Task: estimate the r2SCAN + T-matrix and Boltzmann transport result for the Fe interstitial in c-boron nitride (+1 charge state with 1 unpaired e⁻, excluding scattering by free carriers) (remark: this method missed its lab check on dopants that give free carriers; the defect's scattering is probably a little low; leaves out scattering by the defect's spin or reorientation; rough, as an atom is too loosely held to be harmonic).
Answer: defect density threshold for 10% suppression of κph at T = 300 K 1e+18 per cm³ and defect density threshold for 50% suppression of κph at T = 300 K 1.5e+19 per cm³

Q: What does PBEsol (partly with r2SCAN force constants) + T-matrix and Boltzmann transport give for Fe on the C site in 4H-silicon carbide [P63mc] (4H stacking, cubic-like k site of C, charge +1, 1 unpaired electron, Fe relaxed away from the site like an interstitial beside a vacancy, free-carrier–phonon scattering omitted, averaged over crystal directions) (remark: the same calculation in r2SCAN missed its lab check on dopants that give free carriers; the defect's scattering is probably a little low; leaves out scattering by the defect's spin or reorientation; may not be converged in the phonon mesh; from a small supercell, whose images affect the defect strongly)?
A: The defect density threshold for 10% suppression of κph at T = 300 K is 1.1e+18 per cm³ and the defect density threshold for 50% suppression of κph at T = 300 K is 2.2e+19 per cm³.

Q: What does HSE06 (partly with r2SCAN force constants) + T-matrix and Boltzmann transport give for the Zn interstitial in gallium nitride (uncharged defects, mean over crystal directions) (remark: the same calculation in r2SCAN missed its lab check)?
A: The defect density threshold for 10% suppression of κph at T = 300 K is 4.5e+18 per cm³ and the defect density threshold for 50% suppression of κph at T = 300 K is 6.6e+19 per cm³.

Q: What does r2SCAN + T-matrix and Boltzmann transport give for Sb on the Se site in zinc selenide (q = -1, without phonon-carrier scattering) (remark: this method missed its lab check on dopants that give free carriers; the defect's scattering is probably a little low; the change in the bonds probably reaches beyond the atoms calculated)?
A: The defect density threshold for 10% suppression of κph at T = 300 K is 6.2e+19 per cm³.

Q: What does HSE06 (partly with r2SCAN force constants) + T-matrix and Boltzmann transport give for Mo on In's site in wurtzite InN [P63mc] (charge +3, no free-carrier scattering, averaged over directions) (remark: the same calculation in r2SCAN missed its lab check on dopants that give free carriers; the defect's scattering is probably a little low; the change in the bonds probably reaches beyond the atoms calculated; from a small supercell, whose images affect the defect strongly)?
A: The defect density threshold for 10% suppression of κph at T = 300 K is 3.6e+18 per cm³ and the defect density threshold for 50% suppression of κph at T = 300 K is 6.2e+19 per cm³.

Task: estimate the PBEsol (partly with r2SCAN force constants) + T-matrix and Boltzmann transport result for Sb on Zn's site in ZnInGaO4 [R3m] (ordered model, charge +2, 1 unpaired electron, no free-carrier scattering, averaged over directions) (remark: the same calculation in r2SCAN missed its lab check on dopants that give free carriers; the defect's scattering is probably a little low; leaves out scattering by the defect's spin or reorientation; the real, disordered material conducts heat much less well).
Answer: defect density threshold for 10% suppression of κph at T = 300 K 1.5e+19 per cm³ and defect density threshold for 50% suppression of κph at T = 300 K 3e+20 per cm³

Task: estimate the HSE06 (partly with r2SCAN force constants) + T-matrix and Boltzmann transport result for Cd on the Ga site in beta-gallium oxide [C2/m] (octahedrally coordinated Ga site, q = -1, without phonon-carrier scattering, orientation-averaged) (remark: the same calculation in r2SCAN missed its lab check on dopants that give free carriers; the defect's scattering is probably a little low).
Answer: defect density threshold for 10% suppression of κph at T = 300 K 5.3e+19 per cm³

Task: estimate the r2SCAN + T-matrix and Boltzmann transport result for interstitial Ta in diamond cubic Si [Fd-3m] (charge +2, 3 unpaired electrons, no free-carrier scattering) (remark: this method missed its lab check on dopants that give free carriers; leaves out scattering by the defect's spin or reorientation).
Answer: defect density threshold for 10% suppression of κph at T = 300 K 1.7e+18 per cm³ and defect density threshold for 50% suppression of κph at T = 300 K 2.9e+19 per cm³